1. TaKB<sub>2</sub>O<sub>6</sub> in Pmn2<sub>1</sub>: r2SCAN with the gap of HSE06, with independent particles highest principal refractive index at 633 nm 1.75
2. scheelite-type BaWO4 in I41/a: r2SCAN with the gap of HSE06, with independent particles highest principal refractive index at 633 nm 1.90
3. LiSi<sub>2</sub>N<sub>3</sub> in Cmc2<sub>1</sub>: r2SCAN with the gap of HSE06, with independent particles highest principal refractive index at 633 nm 1.99
4. barium zirconium titanium oxide Ba<sub>4</sub>ZrTi<sub>3</sub>O<sub>12</sub> in I4mm: r2SCAN with the gap of HSE06, with independent particles highest principal refractive index at 633 nm 2.26
5. tetragonal sodium tantalate in P4/mbm: r2SCAN with the gap of HSE06, with independent particles highest principal refractive index at 633 nm 2.12
6. Aurivillius-phase SrBi2Ta2O9 in Cmc21: r2SCAN with the gap of HSE06, with independent particles highest principal refractive index at 633 nm 2.25
7. NaSi<sub>2</sub>N<sub>3</sub> in Cmc2<sub>1</sub>: r2SCAN with the gap of HSE06, with independent particles highest principal refractive index at 633 nm 1.99